DFT results

crystal; case; theory; remark; simultaneous adsorption energy of both reactant molecules (below zero when bound) [eV]; relative energy of the separated products (separated reactants = 0) [eV]; energy of the separated products relative to the separated reactants for the best site found [eV]; reaction energy ΔEr (free reactants to adsorbed products, desorption excluded) [eV]; desorption energy E_des of both gas-phase products [eV]
α-cristobalite SiO2(101) surface with 4.9 single silanols/nm²; etch step (*O)3Si(SH) + HF(g) + H2O(g) → (*O)3SiF + H2O(g) + H2S(g) (HF replacing SH, with H2O as the proton's relay), simulation cell of 1.63 nm²; RPBE//r2SCAN+rVV10; not checked against measurements; -0.81; -0.94; -0.95; -1.28; 0.34